Simulation summary

Q: What does RPBE//rev-vdW-DF2 give for the reaction CHOH* → COH* + H* on Ni/Si-terminated NiSi(111) (remark: not checked against measurements)?
A: The energy change of the surface reaction, each species adsorbed on its own is 0.12 eV.

Task: estimate the G₀W₀@r2SCAN + r2SCAN relaxation energies result for Au on C's site in 4H-SiC (P63mc) (on the 2b site with 4 Si neighbours at a mean 1.88 Å) (remark: spin-orbit coupling matters here, and is left out; less sure for a partly filled d or f shell; the host's gap may be too narrow; not converged with the cell's size; not checked against measurements).
Answer: charge-state transition level (+2/+1) referenced to the VBM 1.71 eV and charge-state transition level (+1/0) referenced to the VBM 2.37 eV

Task: estimate the DFT-r2SCAN result for IrO2 (No. 136).
Answer: bulk modulus B 305 GPa

Q: What does r2SCAN+rVV10 give for m-Hf0.25Zr0.75O2 (space group P21/c) with uncompensated oxygen vacancies at 3.12% of oxygen sites (stress-free, one quasi-random Zr24Hf8O62 cell)?
A: The unit-cell angle β is 99.1 degrees and the V per cation is 34.75 Å^3.